With r2SCAN, we obtain for the Ca-Pd-Au compound Ca$_{2}$Pd$_{5}$Au$_{5}$ (#47) a Ca 3d PDOS at E$_{F}$ (states/eV/Ca atom) of 0.087, a Pd 4d PDOS at E$_{F}$ (states/eV/Pd atom) of 0.45 and an Au 5d PDOS at E$_{F}$ (states/eV/Au atom) of 0.080. With r2SCAN, we obtain for pyrite-type osmium dioxide a heat of formation of -1.0 eV/atom. In the lab, OsO2 (P42/mnm) shows a formation enthalpy of -70.4 kcal/mol (298 K).